First-principles data

According to HISS + one-dimensional multiphonon theory with HSE06 coupling, the (N_O + V_In) complex in bixbyite In2O3 in Ia-3 (In site type: 6 × O at mean 2.19 Å, spin polarization 0 μB at q = +2 and 1 μB at q = +1) (remark: it has rearranged away from the named sites; one charge is never the lowest (negative U); the host also self-traps holes; the repulsion is overstated; such values missed their lab check badly, and real capture can be far faster) has a direct multiphonon hole capture cross-section at 300 K, charge state +1 of 2.3e-24 cm².

According to r²SCAN on r²SCAN+rVV10 geometries, the reaction Al-O + HF → Al-F + H-O of one molecule with one Al-O bond in amorphous phase of MgAl2O4 (Al–O scission at a site chosen as representative, 1.77 Å bond, target Al bound to 4 O, leaving-group O shared by 1 Al and 3 Mg at 104°, 115° and 128° to the cleaved bond) (remark: the same calculation in r2SCAN+rVV10 missed its lab check on reaction energies; a learned potential made the glass; other bonds change too; the search is unsure in glasses with a metal; the molecule falls apart with no barrier; the attacked bond doesn't fully break) has an E(product) − E(empty glass) − E(free molecule) of -0.29 eV.

At the r2SCAN meta-GGA level, an O atom (bonded to 1 In and 3 Zn; 2.31 Å from the defect) at an O vacancy holding two H (charge +2; as one H on metal and a hydroxyl; the missing O was bonded to 3 In and 1 Zn; nearest metals In at 2.0 Å, Zn at 2.3 Å, In at 2.4 Å, In at 2.8 Å and Zn at 2.8 Å) in amorphous phase of In-Ga-Zn-O with 2:1:3 cation stoichiometry (remark: such values missed their lab check; a learned potential made the glass) shows a ¹⁷O quadrupolar coupling constant C_Q of 1.99 MHz and an electric field gradient asymmetry parameter of 0.48.

At the HSE06-D3(BJ)//r²SCAN+rVV10 level, the etch step H(g) → H (on the site's own Ge), with the surface's Ge-Si and Ge-Cl parted, and Si-Cl formed (the first reaction of H• near the Ge-Si back bond of (*Si)GeCl3; once the site has reacted with 2 Cl2) on Si0.5Ge0.5(100)-2×1 capped with one Cl per dimer atom (starting geometry around one Ge atom: Ge-Cl bonds of 2.17, 2.17 and 2.17 Å, Ge-Si bond of 2.52 Å, in a cell of 1.22 nm²) (remark: this method missed its lab check on barriers; another bond may react more easily; includes the strain of a crowded layer; one random arrangement of the alloy; semilocal DFT tends to lower or remove radicals' barriers; the path was followed in a higher electronic state) shows an intrinsic activation energy (relative to the adsorbed reactant) of 0.34 eV, an ETS − E_separated reactants of 0.32 eV, an Ea,rev of 1.92 eV and an overall barrier (largest rise from any state to a later one) of 0.34 eV.

At the r²SCAN ΔSCF on r²SCAN+rVV10 geometries level, a C atom (bonded to H and 2 O) of intact adsorbed HCOOH on Pd(111) (clean surface) (adsorbate coverage of 0.95 per nm²) (remark: not checked against measurements) shows a ΔBE(C 1s) vs. C bonded to H and 2 O in HCOOH(g) (adsorbate-free surface work function added) of -2.86 eV, an initial-state part of the C 1s shift (relative to C bonded to H and 2 O in gaseous HCOOH, after adding the adsorbate-free surface's work function) of 1.18 eV and a final-state (screening) part of the C 1s shift (relative to C bonded to H and 2 O in gaseous HCOOH, after adding the adsorbate-free surface's work function) of -4.04 eV.

According to r²SCAN + T-matrix and Boltzmann transport, Cr_Al in zinc-blende AlP in F-43m (defect charge +1, spin moment 2 μB, concentration 1·10²⁰ cm⁻³, neglecting scattering by free electrons and holes) (remark: this method missed its lab check on dopants that give free carriers; the defect's scattering is probably a little low; leaves out scattering by the defect's spin or reorientation) has a lattice thermal conductivity at 300 K with defect scattering from force-constant changes only of 81.1 W m⁻¹ K⁻¹.

According to r²SCAN+rVV10//rev-vdW-DF2, the surface reaction Rh(CH2CHCH2)_ads → Rh(CH2CHCH)_ads + H_ads on single-crystal Rh(100) (remark: this method puts whole depositions too far uphill) has an energy of reaction with all species adsorbed separately of -0.18 eV.

According to r²SCAN ΔSCF, a Ga atom (with a share of the trapped electrons; neighbours O at 1.89, 1.92 and 2.04 Å; nearest metal Ga at 2.41 Å; 1.59 Å from the defect) at an O vacancy (charge 0; the missing O was bonded to 3 Ga; nearest metals Ga at 1.6 Å, Ga at 2.0 Å, Ga at 2.1 Å, In at 3.3 Å and Ga at 3.4 Å) in amorphous ternary oxide containing indium and gallium in a mole ratio of 1 to 2 (remark: not checked against measurements; a learned potential made the glass; includes a lasting rearrangement of the glass) has an EB(Ga 2p) − ⟨EB(Ga 2p, defect-free film)⟩ of -0.35 eV.

According to binary-encounter-Bethe (BEB) theory on Hartree-Fock orbitals with an ωB97M-V threshold, gaseous NiCl2 (name: nickel dichloride) (remark: not checked against measurements) has an electron-impact ionisation rate coefficient for Maxwellian electrons at kT = 5 eV of 1e-14 m³/s.

At the RPBE on r²SCAN geometries level, amorphous Ni60Nb40 with one added Ti atom (initially placed in the largest voids and relaxed, averaged over sites) (remark: the same calculation in r2SCAN missed its lab check; a learned potential made the glass; single hops understate the barrier to diffusion) shows a lowest barrier for a single hop of 1.19 eV.

At the r²SCAN+rVV10 level, the removal of one surface atom as Mo(g) on initially bare Mo(100), after adsorbing 1.3 Br per nm² (0.79 nm² cell) (remark: not checked against measurements; a rebuilt layer, which a real surface needn't reach; an upper bound; r2SCAN+rVV10's magnetism here may be an artefact) shows an energy cost of removal at the easiest site found, with any ligands abstracted from the surface of 6.43 eV.

At the HSE06 hybrid DFT level, Li on Mg's site next to N on O's site in MgO in Fm-3m (charge +3, spin 1/2, about Cs symmetry, nucleus: Mg with 6 O at 1.97 to 2.15 Å and 1 N at 2.46 Å, 2.46 Å from the atom with the most spin) shows a ²⁵Mg quadrupolar coupling constant CQ of 2.64 MHz, an asymmetry parameter η of 0.67, a Voronoi atomic spin population ρ of 0.003 electrons, a PAW-sphere s spin population of the atom of 0.001 electrons and a Np↑ − Np↓ in the atom's PAW sphere of 0.001 electrons.

At the optB88-vdW//rev-vdW-DF2 level, the reaction Ni(CH2CHCH2)2(g) + 17/2 O2(g) → Ni(s) + 6 CO2(g) + 5 H2O(g) (remark: this method missed its lab check, putting depositions too far uphill) shows an electronic energy change of the reaction, ΔE of -36.58 eV, a ΔrG at 200 °C, pi = 1 bar for every gas of -37.02 eV, a ΔrG at 300 °C, pi = 1 bar for every gas of -37.17 eV and a ΔrG at 400 °C, pi = 1 bar for every gas of -37.33 eV.

According to DFT (PBEsol), W grain boundary diffusion along the Σ9 (221)[1-10] symmetric tilt boundary in fcc Ir (remark: the same calculation in r2SCAN missed its lab check) has a segregation energy from the Ir lattice interior, most stable bulk site as reference (negative = stable segregation) of -0.20 eV.

At the ωB97X-D3(BJ) level, the product complex of the gas-phase ligand exchange Al(C2H5)Cl2 + Zn(C2H5)2 → Al(C2H5)2Cl + Zn(C2H5)Cl (singlet) shows a zinc–chlorine distance for the bond that the reaction forms of 2.33 Å and a Zn–Cl Mayer BO (bond made in the reaction) of 0.57.

According to binary-encounter-Bethe (BEB) theory on G0W0 levels//ωB97X-D3(BJ), gaseous SrCp (name: (cyclopentadienyl)strontium) (remark: not checked against measurements) has an electron-impact ionisation rate coefficient for Maxwellian electrons at kT = 2 eV of 5.4e-15 m³/s, an electron-impact ionisation rate coefficient for Maxwellian electrons at kT = 3 eV of 1.9e-14 m³/s, an electron-impact ionisation rate coefficient for Maxwellian electrons at kT = 5 eV of 6e-14 m³/s and an electron-impact ionisation rate coefficient for Maxwellian electrons at kT = 10 eV of 1.9e-13 m³/s.

At the HSE06 hybrid DFT level, Li_In in ordered In0.125Al0.875N in Cm (chemically ordered alloy, elemental reservoirs (Δμi = 0 for all species)) (remark: not checked against measurements) shows a formation energy (EF = Eg/2) of 1.02 eV, a preferred defect charge q with the electron chemical potential at mid-gap of -2 e, a defect formation energy of the +4 charge state for EF at the valence band edge of 1.93 eV, a defect formation energy of the +1 charge state for EF at the valence band edge of 2.14 eV, a defect formation energy of the 0 charge state for EF at the valence band edge of 2.66 eV and a defect formation energy of the -1 charge state for EF at the valence band edge of 3.78 eV.

At the B3LYP-D4/C-PCM level, the third transition state in the aqueous cleavage of the Si-O bond of Si(OH)3-OH by HF (4 further explicit waters, etchant at 1 mol/L, associative path; at this point: Si-O breaks) shows a r(Si–O_leaving) of 2.342 Å and a magnitude of the imaginary vibrational frequency of 89 cm⁻¹.

According to LAK on r²SCAN geometries, an In atom (bonded to 5 O; 3.93 Å from the defect) at interstitial H (charge -1; as H on metal; nearest metals In at 1.9 Å, In at 1.9 Å, In at 2.4 Å, In at 3.1 Å and In at 3.2 Å) in amorphous In-Ga oxide (In:Ga = 3:1) (remark: such values missed their lab check, which had only other elements; a learned potential made the glass; usually not the lowest form at this charge) has a ¹¹⁵In quadrupole coupling C_Q (eQV_zz/h) of -156 MHz.

At the harmonic transition-state theory on RPBE//rev-vdW-DF2 level, SiHCl3* dissociation into SiCl3* and H* on Si-terminated TaSi2(10-12) with 7.9 preadsorbed Br atoms per nm² (periodic surface cell of 1.53 square nanometres) (remark: the surface itself rearranges; the layer has a lower arrangement that the search missed; the barrier may be too high, as the path starts above the reactants' lowest state; the layer rearranges into a higher form than its reference, and a lower one may exist; may include a further rebuilding of the surface; may be too fast, as any rise to the separated fragments isn't counted; the reactant is unbound in this method, so this means little) shows a log10 of the forward rate constant in s⁻¹ at 200 °C of -17.8, a log10 of the forward rate constant in s⁻¹ at 300 °C of -12.5 and a log10 of the forward rate constant in s⁻¹ at 400 °C of -8.7.

At the rev-vdW-DF2 level, an ordered monolayer of the silanetriol C6H3F5O3Si (O-H* + R-Si(OH)3 → O-Si(OH)2R* + H2O, R = pentafluorophenyl) on β-Si3N4(0001) surface with 6.0 OH/nm² and 6.0 NH/nm² (remark: this kind of calculation missed its lab check; the silanes aren't cross-linked) shows a surface coverage giving the lowest energy per molecule, out of 2 and 4 of 2.00 molecules/nm².

At the LAK on r²SCAN geometries level, a Zn atom (bonded to 4 O; 3.99 Å from the defect) at interstitial H (charge +1; as a hydroxyl; nearest metals Ga at 2.4 Å, Ga at 2.5 Å, Zn at 2.6 Å, Zn at 2.7 Å and Ga at 2.9 Å) in amorphous phase of In-Ga-Zn-O with 1:3:6 cation stoichiometry (remark: such values missed their lab check; a learned potential made the glass) shows a ⁶⁷Zn C_Q of -22.7 MHz.

At the r²SCAN ΔSCF on r²SCAN+rVV10 geometries level, a C atom (bonded to 2 F and C, and to Hf of the surface) of intact adsorbed hexafluorobutadiene on bare monoclinic HfO2(-111) (coverage 0.76 per nm²) (remark: its lab check passed, but had no case like this; at best metastable, as a reacted form is lower) shows a C 1s binding energy (referenced to the vacuum level of the adsorbate-free surface, calibrated to one measured line) of 293.21 eV.

According to DFT-LDA, polar orthorhombic (Pca21) Hf0.5Zr0.5O2 with Al on 6.25% of the cation sites and H on 3.12% of the anion sites (zero stress, single Hf15Zr15Al2O62H2 SQS, homogeneous polarization switching via the tetragonal phase) (remark: not checked against measurements) has a polarisation switching barrier of 51.8 meV per formula unit, a reaction energy of polarization switching, E_final − E_initial, without dopant rearrangement of 33.9 meV per formula unit and a Ps along c (ΔP/2) of 49.6 μC cm⁻².

At the PBEsol ΔSCF on HSE06 geometries level, an O atom (bonded to 1 H at 0.96 Å and 2 Ga at 1.86 to 1.99 Å; bonded to the added H; 3.7 Å into the amorphous InGa3Zn2O8 from the interface) at an O vacancy with added H (charge +3; 4.2 Å into the amorphous InGa3Zn2O8 from the interface) in a stack of a-HfO2/a-InGa3Zn2O8 stack (remark: atoms' shifts narrowly missed their lab check; one small model of the interface; includes a wider rearrangement of the stack; atoms move off their sites; the passivant doesn't stay bonded at the defect) shows an O 1s core-level shift with respect to the mean binding energy in the interior of a-InGa3Zn2O8 without the defect of 1.82 eV, an oxygen 1s chemical shift excluding final-state screening, referred to the average photoemission line inside the amorphous InGa3Zn2O8 film without the defect of 0.95 eV and a final-state contribution to the O 1s core-level shift relative to the mean line inside defect-free amorphous InGa3Zn2O8 of 0.87 eV.

According to DFT (PBEsol), Cd-doped rock-salt MgO (2 Cd replacing Mg in 16 formula units) (one quasi-random cell, stress-free, space group Fmmm, pseudocubic axes a ≤ b ≤ c) (remark: not checked against measurements) has a length of lattice vector a of 4.288 Å, a lattice constant b of 4.288 Å, a lattice constant c of 4.288 Å, a volume per formula unit of 19.71 Å³ and a largest deviation of α, β or γ from 90° of 0.2 °.

According to rev-vdW-DF2, an ordered monolayer of the carboxylic acid C7HF5O2 (R-COOH → RCOO* + H*, R = pentafluorophenyl, H* on a surface anion) on bare GaN(10-10) surface (3.04 molecules/nm², 1 per cell) (remark: this kind of calculation missed its lab check) has a d_SAM (top uncoated-surface atom to top adsorbate atom, excl. H) of 6.6 Å.

According to binary-encounter-Bethe (BEB) theory on G0W0 levels//ωB97X-D3(BJ), gaseous BF3(OMe2) (name: (dimethyl ether)trifluoroboron) (remark: not checked against measurements) has an electron energy at the peak of the ionisation cross section of 100 eV.

According to HSE06 on r²SCAN geometries, an O atom (bonded to 3 Ga; 3.81 Å from the defect) at interstitial H (charge -1; as a hydroxyl; nearest metals Ga at 2.4 Å, Ga at 2.5 Å, Ga at 2.5 Å, Ga at 2.6 Å and Zn at 2.6 Å) in amorphous Ga-Zn oxide (Ga:Zn = 5:1) (remark: such values missed their lab check; a learned potential made the glass; metals trap two of the electrons; includes a lasting rearrangement of the glass) has a ¹⁷O quadrupolar coupling constant C_Q of 5.40 MHz.

According to r2SCAN meta-GGA, a Ga atom (bonded to 4 O; to 5 O without the defect; 2.05 Å from the defect) at an O vacancy (charge +2; the missing O was bonded to 3 Ga; nearest metals Ga at 1.8 Å, Ga at 2.0 Å, Ga at 2.3 Å, Ga at 2.5 Å and Ga at 3.2 Å) in amorphous ternary oxide containing indium and gallium in a mole ratio of 1 to 5 (remark: not checked against measurements; a learned potential made the glass; includes a lasting rearrangement of the glass; without the cell's charged background, about 0.2 eV higher per unit of positive charge; with the core hole its sign may differ) has an initial-state Ga 1s binding energy relative to the average for gallium in the defect-free film of 0.29 eV and a Ga 1s binding energy shift without final-state effects, relative to the same atom in the absence of the defect of 0.54 eV.

At the HSE06 hybrid DFT level, Pt_Ga in ordered Ga0.25Al0.75P in P-43m (atomically ordered alloy) shows a zero-phonon line for hole capture in charge state -1 of 1.28 eV, a Franck–Condon shift for hole capture at charge -1 of 0.26 eV, an avg. phonon energy (h⁺ capture at q = -1) of 35 meV, a Huang–Rhys factor (lower bound) for hole capture in the -1 charge state of 7.5, a classical NMP hole-capture barrier (initial charge state -1) of 0.99 eV and a peak photon energy emitted if hole capture by the -1 charge state is radiative of 1.02 eV.

At the HISS + one-dimensional multiphonon theory with HSE06 coupling level, Na_In in zinc-blende InP in F-43m (M_tot = 1 μ_B at q = -1, M_tot = 0 μ_B at q = -2) (remark: from an extrapolated curve; near or past the s-wave limit, so it only shows fast capture; such values missed their lab check badly, and real capture can be far faster) shows a direct multiphonon hole capture cross-section at 300 K, charge state -2 of 3.6e-14 cm².